Computed values

HfTi2Te6, sheet by r2SCAN -> WF 4.99 eV
Mo2As3 (100) surface (No. 11), d_slab = 12.0 Å by HSE06 -> WF 5.25 eV
Cu (R-3m), (10-11) surface, 10.8 Å film by r²SCAN+D3(BJ) -> WF 4.76 eV; vs experimental value: Cu (Fm-3m): work function 4.5 eV (approximate value)
IrPt (P4/nmm), (100) surface, 6.8 Å film by r²SCAN+SOC -> WF 5.00 eV
Ca3Y (101) surface (No. 129), d_slab = 11.1 Å by r²SCAN+SOC -> WF 2.76 eV
MnSe (11-20) surface (No. 194), d_slab = 5.6 Å by r2SCAN (remark: not the ground state) -> WF 4.78 eV
Sc2SbTe (110) surface (No. 123), d_slab = 8.7 Å by BEEF-vdW -> WF 3.73 eV
TiTaMo4 (010) surface (No. 65), d_slab = 19.1 Å by PBEsol -> WF 4.09 eV
BaAu2Sn (11-20) surface (No. 166), d_slab = 11.9 Å by r²SCAN+SOC -> WF 3.80 eV
TaNb9 (P4/mmm), (101) surface, 12.8 Å film by PBEsol -> WF 3.74 eV
La2Pt6Zn (0001) surface (No. 164), d_slab = 12.1 Å by PBEsol (remark: doubtful) -> WF 4.96 eV
Mo2RhNi (100) surface (No. 139), d_slab = 7.5 Å by r²SCAN+rVV10 -> WF 4.46 eV
Ti2RhSi2 (001) surface (No. 12), d_slab = 7.9 Å by vdW-DF2 -> WF 4.34 eV
Nb4VRu (P4/mmm), (101) surface, 9.0 Å film by BEEF-vdW -> WF 3.76 eV
LaSn, (001) film, around 13 angstroms thick, outermost lanthanum swapped out for barium by WC -> WF 1.98 eV
BaRhIn2 (001) surface (No. 63), d_slab = 4.0 Å by PBEsol -> WF 3.40 eV